According to HSE06 ΔSCF on r2SCAN geometries, the (Al_{Zr} + Al_{Zr}) complex in baddeleyite (zirconium(IV) oxide) (charge 0, atom: O with 1 O at 1.48 Å, 1 Al at 1.87 Å and 1 Zr at 2.38 Å, 1.9 Å from the defect) (remark: such values missed their lab check) has a ΔEB(O 1s) relative to the same site in the perfect lattice of 2.08 eV and an O 1s BE shift referenced to the mean over O sites in the pristine host of 2.33 eV.
At the HSE06 ΔSCF level, an O atom (bonded to 2 Si at 1.62 Å with an angle of 138°; 3.3 Å from the defect's centre; 0.3 Å into the amorphous HfO2 from the SiO2/HfO2 interface nearest the channel's lower face) at interstitial H (charge +1; 1.2 Å into the amorphous HfO2 from the SiO2/HfO2 interface nearest the channel's lower face) in a stack of HfO2 on Si(110) with an interfacial SiO2 layer (remark: atoms' shifts narrowly missed their lab check; one small model of the interface; includes this model's interface dipole) shows an O 1s CLS vs. the average BE in the interior of the defect-free a-SiO2 layer atop the channel of 0.27 eV.
At the HSE06 ΔSCF level, an O atom (bonded to 2 Ga at 1.87 to 1.89 Å and 1 Ti at 2.12 Å; bonded to the added Ti; 4.1 Å into the amorphous InGa3Zn2O8 from the interface) at Ti on Ga's site with added H (charge +2; 2.7 Å into the amorphous InGa3Zn2O8 from the interface) in a stack of amorphous HfO2 on amorphous InGa3Zn2O8 (remark: atoms' shifts narrowly missed their lab check; one small model of the interface; includes a wider rearrangement of the stack) shows an O 1s chemical shift from the average binding energy in the bulk-like region of the amorphous InGa3Zn2O8 in the absence of the defect of -0.16 eV.
At the HSE06 ΔSCF on r2SCAN geometries level, an O atom (neighbours Ga at 1.84 Å (which has 4 O), Zn at 1.91 Å (4 O), In at 2.13 Å (5 O), In at 2.51 Å (6 O); 2.54 Å from the defect) at an O vacancy with one H 2.5 Å away (charge -1; as H on metal; the missing O was bonded to 2 In and 1 Ga; the metals nearest to the vacant site are In at 1.4 Å, Ga at 1.6 Å, In at 2.2 Å, In at 3.2 Å and In at 3.5 Å) in amorphous In-Ga-Zn oxide (In:Ga:Zn = 10:1:1) (remark: not checked against measurements; a learned potential made the glass; metals trap two of the electrons, and in HSE06 such forms are almost never as stable as charge +1; without the cell's charged background, about 0.2 eV higher per unit of positive charge) shows an O 1s binding energy relative to the average for oxygen in the defect-free film of 0.18 eV.
According to r2SCAN ΔSCF on HSE06 geometries, an O atom (bonded to 1 C at 1.30 Å and 1 In at 2.22 Å with an angle of 110°; bonded to the added C; 1.4 Å into the amorphous In3GaZn2O8 from the interface) at C on O's site with added H (charge +7; 0.6 Å into the amorphous In3GaZn2O8 from the interface) in a stack of amorphous Al2O3 on amorphous In3GaZn2O8 (remark: atoms' shifts narrowly missed their lab check; one small model of the interface; includes a wider rearrangement of the stack; an unsure alignment; atoms move off their sites) has an O 1s chemical shift from the average binding energy in the bulk-like region of the amorphous In3GaZn2O8 in the absence of the defect of 2.59 eV.
According to PBEsol ΔSCF on r2SCAN+rVV10 geometries, an O atom (in Cl4MoO; bonded to Mo, and to Ta of the surface) of reacted MoOCl4 (split into Cl4Mo (on N and Ta) and O (on Ta)) on distorted cubic TaN(100) without adsorbates (coverage 0.65 per nm²) (remark: not checked against measurements; the thin slab distorts; the surface is metastable, as it has a lower form; the slab is probably too thin, so it may be 0.4 eV off; other products may be lower) has an O 1s BE shift (after adding the work function of the surface without adsorbates, reference: O attached to Mo in MoOCl4 vapor) of -5.21 eV.
At the HSE06 ΔSCF level, an O atom (bonded to 2 Ge at 1.77 to 1.83 Å with an angle of 134°; 2.8 Å from the defect's centre; 4.8 Å into the amorphous GeO2 from the interface) at an O vacancy (charge 0; 3.5 Å into the amorphous GeO2 from the interface) in a stack of GeO2-covered Ge(001) (remark: atoms' shifts narrowly missed their lab check; one small model of the interface) shows an O 1s chemical shift from the average binding energy in the bulk-like region of the amorphous GeO2 in the absence of the defect of -0.14 eV.
At the PBEsol ΔSCF on r2SCAN+rVV10 geometries level, an O atom (bonded to H and C; donating an H bond to O) of intact adsorbed hexafluoroacetylacetone (enol) on clean (110)-oriented InP surface (coverage 0.68 per nm²) (remark: not checked against measurements) shows an O 1s CLS relative to the O bonded to H and C in gas-phase hexafluoroacetylacetone (Hhfac) of -3.24 eV.
According to PBEsol ΔSCF on HSE06 geometries, an O atom (bonded to 3 Si at 1.73 to 1.84 Å; 4.6 Å from the defect's centre; 0.7 Å into the amorphous Si4O5N2 from the interface) at an O vacancy (charge +1; spin moment 1 μB; 4.7 Å into the amorphous Si4O5N2 from the interface) in a stack of Si4O5N2-covered Si(001) (remark: atoms' shifts narrowly missed their lab check; one small model of the interface; the mean of any spin-split line; atoms move off their sites; a bond of the stack has broken) has an O 1s chemical shift from the average binding energy in the bulk-like region of the amorphous Si4O5N2 in the absence of the defect of 1.44 eV.
According to all-electron r2SCAN ΔSCF on r2SCAN+rVV10 geometries, an O atom (bonded to C; one of 2 alike) of gaseous carbon dioxide (CO2) (isolated molecule) has an O 1s binding energy shift relative to O bonded to 2 H in gas-phase H2O of 1.49 eV.
At the HSE06 ΔSCF level, an O atom (bonded to 4 Ga at 1.90 to 2.19 Å; 4.8 Å from the defect's centre; 3.5 Å into the β-Ga2O3 from the interface) at an O vacancy (charge +2; 3.1 Å into the β-Ga2O3 from the interface) in a stack of a-Al2O3/β-Ga2O3(-201) (remark: atoms' shifts narrowly missed their lab check; one small model of the interface; the glass has partly ordered) shows a ΔEB(O 1s) relative to the mean line in defect-free β-Ga2O3 of 0.64 eV.
According to r2SCAN ΔSCF on r2SCAN+rVV10 geometries, an O atom (in C3H7AlO; bonded to C and Al, and to Hf of the surface) of the adsorbed product of the step O-H* + O-AlMe(OiPr)* → (O)2Al(OiPr)* + CH4 (earlier: AlMe2(OiPr) monomer binds at O-H and loses Me as CH4) on hydroxylated (-111) face of monoclinic-phase HfO2 bearing 2.3 terminal and 2.3 bridging OH groups per square nanometer (coverage 0.76 per nm²) (remark: not checked against measurements; the product may have lower forms) has an O 1s binding energy shift relative to O bonded to C and Al in gas-phase AlMe2(OiPr) of -0.12 eV, an initial-state part of the O 1s shift (relative to O bonded to C and Al in gaseous AlMe2(OiPr)) of 1.17 eV and a final-state (screening) part of the O 1s shift (relative to O bonded to C and Al in gaseous AlMe2(OiPr)) of -1.29 eV.
At the PBEsol ΔSCF on HSE06 geometries level, an O atom (bonded to 1 Si at 1.62 Å and 2 In at 2.04 to 2.36 Å; 3.1 Å from the defect's centre; 0.5 Å into the amorphous InGaZnO4 from the interface) at an O vacancy with added 2 H (charge +2; 1.1 Å into the amorphous SiO2 from the interface) in a stack of a-SiO2 on a-InGaZnO4 (model 2) (remark: atoms' shifts narrowly missed their lab check; one small model of the interface) shows an O 1s chemical shift from the average binding energy in the bulk-like region of the amorphous InGaZnO4 in the absence of the defect of 1.66 eV, a ΔE_init(O 1s) relative to the mean binding energy inside defect-free a-InGaZnO4 of 0.95 eV and a screening contribution to the O 1s binding-energy shift with respect to the average inside the a-InGaZnO4 without the defect of 0.71 eV.
At the r2SCAN ΔSCF level, an O atom (neighbours Ga at 1.93 Å (which has 5 O), Ga at 1.94 Å (4 O), Ga at 1.97 Å (3 O), Zn at 2.25 Å (6 O); 2.79 Å from the defect) at an O vacancy holding one H (charge -1; as H on metal; the missing O was bonded to 3 Ga; nearest metals Ga at 1.6 Å, Ga at 1.7 Å, Ga at 2.1 Å, Ga at 3.2 Å and Ga at 3.6 Å) in amorphous GaZnO_x (Ga/Zn = 5/1) (remark: not checked against measurements; a learned potential made the glass; metals trap two of the electrons; without the cell's charged background, about 0.2 eV higher per unit of positive charge) shows an O 1s binding energy relative to the average for oxygen in the defect-free film of 0.22 eV.
According to HSE06 ΔSCF on r2SCAN geometries, the (Y_{La} + O_{i}) complex in hexagonal lanthanum sesquioxide (P-3m1, #164) (charge +2, on the O site with 4 La at 2.37 to 2.45 Å, atom: O with 1 O at 1.48 Å and 5 La at 2.54 to 3.03 Å, bonded to the defect's own O) (remark: such values missed their lab check) has a ΔEB(O 1s) relative to the same site in the perfect lattice of 3.59 eV and an O 1s BE shift referenced to the mean over O sites in the pristine host of 3.33 eV.
At the HSE06 ΔSCF on r2SCAN geometries level, an O atom (neighbours Ga at 1.90 Å (which has 5 O), Zn at 1.93 Å (4 O), Zn at 1.97 Å (5 O), In at 2.64 Å (5 O); 2.66 Å from the defect) at an O vacancy (charge +2; the missing O was bonded to 2 In, 1 Ga and 1 Zn; nearest metals In at 2.4 Å, In at 2.5 Å, Ga at 2.6 Å, Zn at 2.9 Å and Zn at 3.0 Å) in amorphous multicomponent oxide with In, Ga and Zn cations in a mole ratio of 3:2:1 (remark: not checked against measurements; a learned potential made the glass; without the cell's charged background, about 0.2 eV higher per unit of positive charge) shows an O 1s binding energy relative to the average for oxygen in the defect-free film of 0.10 eV.
At the r2SCAN ΔSCF on HSE06 geometries level, an O atom (bonded to 1 Al at 1.75 Å and 2 Zr at 2.09 to 2.13 Å; 2.3 Å from the defect's centre; 0.4 Å into the amorphous Al2O3 from the interface) at an O vacancy (charge 0; 2.0 Å into the amorphous Al2O3 from the interface) in a stack of amorphous ZrO2 on amorphous Al2O3 (remark: atoms' shifts narrowly missed their lab check; one small model of the interface; includes this model's interface dipole) shows an O 1s chemical shift from the average binding energy in the bulk-like region of the amorphous ZrO2 in the absence of the defect of 0.58 eV.
According to r2SCAN ΔSCF, an O atom (of a hydroxyl; neighbours Zn at 1.99 Å (which has 4 O), Ga at 2.04 Å (5 O), Zn at 2.17 Å (4 O); H at 0.983 Å; 0.98 Å from the defect) at an O vacancy holding two H (charge +2; as one H on metal and a hydroxyl; the missing O was bonded to 1 In, 1 Ga and 1 Zn; nearest metals Ga at 2.1 Å, Zn at 2.2 Å, In at 2.7 Å, Ga at 2.8 Å and Zn at 3.1 Å) in amorphous multicomponent oxide with In, Ga and Zn cations in a mole ratio of 1:4:1 (remark: a learned potential made the glass; without the cell's charged background, about 0.2 eV higher per unit of positive charge) has an O 1s binding energy relative to the average for oxygen in the defect-free film of 1.76 eV.
At the r2SCAN ΔSCF level, an O atom (of a hydroxyl; neighbours Zn at 2.01 Å (which has 5 O), Zn at 2.15 Å (5 O), In at 2.19 Å (6 O); H at 0.965 Å; 0.96 Å from the defect) at interstitial H (charge -1; as a hydroxyl; nearest metals Zn at 2.4 Å, In at 2.5 Å, Zn at 2.8 Å, Zn at 2.8 Å and Zn at 2.9 Å) in amorphous InZnO_x (In/Zn = 2/1) (remark: a learned potential made the glass; it may ionize in a larger cell; metals trap two of the electrons, and in HSE06 such forms are almost never as stable as charge +1; includes a lasting rearrangement of the glass; without the cell's charged background, about 0.2 eV higher per unit of positive charge) shows an O 1s binding energy relative to the average for oxygen in the defect-free film of 1.34 eV.
According to HSE06 ΔSCF on r2SCAN geometries, an O atom (neighbours Ga at 1.85 Å (which has 5 O), Ga at 1.87 Å (5 O), In at 2.21 Å (5 O)) in amorphous multicomponent oxide with In, Ga and Zn cations in a mole ratio of 2:3:1 (defect-free, quenched sample 8) (remark: not checked against measurements; a learned potential made the glass) has an O 1s binding energy relative to the average for oxygen in the defect-free film of -0.11 eV.
According to LAK ΔSCF on r2SCAN geometries, an O atom (neighbours Ga at 1.83 Å (which has 4 O), In at 2.06 Å (5 O), In at 2.11 Å (5 O); 2.66 Å from the defect) at an O vacancy (charge +2; the missing O was bonded to 2 In and 1 Ga; nearest metals In at 2.3 Å, Ga at 2.6 Å, In at 2.8 Å, Zn at 3.0 Å and In at 3.8 Å) in amorphous multicomponent oxide with In, Ga and Zn cations in a mole ratio of 4:1:1 (remark: not checked against measurements; a learned potential made the glass; without the cell's charged background, about 0.2 eV higher per unit of positive charge) has an O 1s binding energy relative to the average for oxygen in the defect-free film of 0.25 eV.
At the PBEsol ΔSCF on HSE06 geometries level, an O atom (bonded to 2 Hf at 2.07 to 2.32 Å and 2 Zr at 2.10 to 2.28 Å; 2.5 Å from the defect's centre; 5.4 Å into the orthorhombic Hf0.5Zr0.5O2 from the interface) at an O vacancy (charge 0; 4.5 Å into the orthorhombic Hf0.5Zr0.5O2 from the interface) in a stack of o-Hf0.5Zr0.5O2(100) on a-SiO2 (remark: atoms' shifts narrowly missed their lab check; one small model of the interface; the alloy is an ordered stand-in) shows a change in the same atom's O 1s binding energy on introducing the defect of 0.04 eV, an O 1s core-level shift in the initial-state approximation, with respect to the same atom in the absence of the defect of 0.13 eV and an O 1s ΔBE, final-state part (with defect minus without, same atom) of -0.09 eV.
At the PBEsol ΔSCF on HSE06 geometries level, an O atom (bonded to 2 Si at 1.62 Å with an angle of 142°; 4.8 Å from the defect's centre; 4.1 Å into the amorphous SiO2 from the interface) at an O vacancy (charge 0; 5.5 Å into the amorphous SiO2 from the interface) in a stack of SiO2/GaN(1-100) (remark: atoms' shifts narrowly missed their lab check; one small model of the interface) shows a change in the same atom's O 1s binding energy on introducing the defect of -0.03 eV, an O 1s core-level shift in the initial-state approximation, with respect to the same atom in the absence of the defect of -0.02 eV and an O 1s ΔBE, final-state part (with defect minus without, same atom) of -0.01 eV.
According to PBEsol ΔSCF on r2SCAN geometries, B on Mg's site next to Sc on Mg's site in MgO (Fm-3m) (charge 0, atom: O with 1 B at 1.50 Å and 4 Mg at 2.08 to 2.33 Å, 1.5 Å from the defect) (remark: such values missed their lab check) has an EB(O 1s) − EB(O 1s, perfect crystal) of 0.87 eV.
According to r2SCAN ΔSCF on HSE06 geometries, an O atom (bonded to 1 O at 1.46 Å and 2 Hf at 2.19 to 2.32 Å; 2.7 Å from the defect's centre; 3.9 Å into the amorphous HfO2 from the interface) at interstitial O (charge 0; 2.8 Å into the amorphous HfO2 from the interface) in a stack of amorphous HfO2 on amorphous In3GaZn2O8 (remark: atoms' shifts narrowly missed their lab check; one small model of the interface; includes a wider rearrangement of the stack; atoms move off their sites; a final state kept from drawing electrons into an empty level) has an O 1s chemical shift from the average binding energy in the bulk-like region of the amorphous HfO2 in the absence of the defect of 2.31 eV.
According to r2SCAN ΔSCF on r2SCAN+rVV10 geometries, an O atom (bonded to C and In; accepting an H bond from O; one of 6 alike) of intact adsorbed In(acac)3 on hydroxylated alpha-phase Al2O3 (0001) with 15.3 × 10¹⁴ bridging OH groups per cm² (coverage 0.73 per nm²) (remark: not checked against measurements) has a core-level O 1s binding-energy shift (relative to O bonded to C and In in gaseous In(acac)3) of -0.90 eV, an initial-state part of the O 1s shift (relative to O bonded to C and In in gaseous In(acac)3) of -0.10 eV and a final-state (screening) part of the O 1s shift (relative to O bonded to C and In in gaseous In(acac)3) of -0.80 eV.
According to HSE06 ΔSCF, an O atom (bonded to 3 Al at 1.83 to 2.06 Å and 1 Sn at 2.18 Å; bonded to the added Sn; 2.0 Å into the amorphous Al2O3 from the interface) at Sn on Ga's site with added H (charge +2; 0.6 Å into the amorphous InGa3Zn2O8 from the interface) in a stack of amorphous InGa3Zn2O8 capped with amorphous Al2O3 (remark: atoms' shifts narrowly missed their lab check; one small model of the interface; includes a wider rearrangement of the stack; an unsure alignment) has an O 1s chemical shift from the average binding energy in the bulk-like region of the amorphous Al2O3 in the absence of the defect of 1.00 eV.
According to PBEsol ΔSCF on HSE06 geometries, an added O atom (bonded to 1 H at 0.97 Å, 1 Al at 1.83 Å and 1 As at 2.00 Å; 0.2 Å into the In0.5Ga0.5As from the interface) at an As dangling bond (backed by one Al, one Ga and one In) with added OH (charge 0; 0.6 Å into the In0.5Ga0.5As from the interface) in a stack of Al2O3/As-terminated In0.5Ga0.5As(001) (remark: atoms' shifts narrowly missed their lab check; one small model of the interface; the alloy is an ordered stand-in; includes this model's interface dipole) has an O 1s chemical shift from the average binding energy in the bulk-like region of the amorphous Al2O3 in the absence of the defect of 0.06 eV, a ΔE_init(O 1s) relative to the mean binding energy inside defect-free a-Al2O3 of 1.04 eV and a screening contribution to the O 1s binding-energy shift with respect to the average inside the a-Al2O3 without the defect of -0.98 eV.
According to HSE06 ΔSCF on r2SCAN geometries, an O atom (neighbours Zn at 1.95 Å (which has 4 O), Zn at 1.98 Å (4 O), In at 2.13 Å (5 O), Zn at 2.21 Å (4 O); 2.35 Å from the defect) at an O vacancy (charge +2; the missing O was bonded to 2 In and 2 Zn; nearest metals In at 2.2 Å, Zn at 2.5 Å, Zn at 2.5 Å, Zn at 2.9 Å and Zn at 3.2 Å) in amorphous multicomponent oxide with In, Ga and Zn cations in a mole ratio of 5:1:6 (remark: not checked against measurements; a learned potential made the glass; includes a lasting rearrangement of the glass; without the cell's charged background, about 0.2 eV higher per unit of positive charge) has an O 1s binding energy relative to the average for oxygen in the defect-free film of 0.94 eV.
According to LAK ΔSCF on r2SCAN geometries, an O atom (bonded to 2 Al at 1.70 to 1.72 Å with an angle of 142°; 3.1 Å from the defect's centre; 2.7 Å into the amorphous Al2O3 from the electrode's outer plane) at Si on Mo's site (0.3 Å into the electrode from the electrode's outer plane) in a stack of amorphous Al2O3 between Mo(110) electrodes with 6.2 more O per nm² (remark: atoms' shifts narrowly missed their lab check; one small model of the interface; the stack has a lower, rebuilt form) has a change in the same atom's O 1s binding energy on introducing the defect of -0.65 eV.
At the r2SCAN ΔSCF level, an O atom (neighbours Zn at 1.88 Å (which has 3 O), Zn at 1.99 Å (4 O), Zn at 2.14 Å (4 O), In at 2.20 Å (6 O); 3.05 Å from the defect) at an O vacancy (charge +2; the missing O was bonded to 4 Zn; nearest metals Zn at 2.0 Å, Zn at 2.1 Å, Zn at 2.3 Å, Zn at 2.5 Å and Zn at 3.5 Å) in amorphous In-Zn oxide (In:Zn = 1:2) (remark: not checked against measurements; a learned potential made the glass; includes a lasting rearrangement of the glass; without the cell's charged background, about 0.2 eV higher per unit of positive charge) shows an O 1s binding energy relative to the average for oxygen in the defect-free film of 0.36 eV.
According to PBEsol ΔSCF on HSE06 geometries, an O atom (bonded to 2 Ga at 1.88 to 2.06 Å, 1 In at 2.22 Å and 1 Zn at 2.29 Å; 4.7 Å from the defect's centre; 1.6 Å into the amorphous InGaZnO4 from the interface) at a Ga vacancy with added 2 H (charge -1; 4.0 Å into the amorphous InGaZnO4 from the interface) in a stack of amorphous HfO2 on amorphous InGaZnO4 (remark: atoms' shifts narrowly missed their lab check; one small model of the interface; includes a wider rearrangement of the stack; the passivant doesn't stay bonded at the defect) has an O 1s chemical shift from the average binding energy in the bulk-like region of the amorphous InGaZnO4 in the absence of the defect of -0.05 eV, a ΔE_init(O 1s) relative to the mean binding energy inside defect-free a-InGaZnO4 of 0.03 eV and a screening contribution to the O 1s binding-energy shift with respect to the average inside the a-InGaZnO4 without the defect of -0.08 eV.